DFT results

r²SCAN predicts that a (010) film of TiMo (about 12 Å thick ({110} on the underlying cubic axes), with Ta for the outermost Ti) has a workfunction of 4.8 eV. LAK predicts that a neutral Al-on-As antisite defect (AlAs) in Al3As2Sb (I-4m2, No. 119) (30-atom cell, μ_i = μ_i(pure element)) (remark: doubtful: it includes the strain energy of another functional's geometry) has a formation energy E_f of 3.8 eV. PBEsol gives a neutral interstitial Cu atom (Cu_{i}) in Ge2Si3 (P-1, No. 2) (Ge-rich case, periodic cell with 30 atoms) a formation energy E_f of 1.5 eV. PBE predicts that Pb4SSeTe2 (P-1) has an a-axis lattice constant of 4.477 Å, a unit-cell parameter b of 7.754 Å and a unit-cell parameter c of 7.756 Å. PBEsol predicts that MoWO4 (Cmmm, No. 65) has a mean density of states in a window of roughly ±0.4 eV centred on E_F of 0.319 states/eV per atom. PBE gives the (10-10) surface plane of AlMg (R-3m, No. 166) (film thickness 3.5 Å) a workfunction of 3.8 eV. PBE gives Pb4Sr6Ba6SO3 (Fmm2, No. 42) a calculated E_gap of 0.0 eV. PBEsol predicts that AlVLi2O4 (Pmmn, No. 59) has an atomic volume of 10 Å3/atom.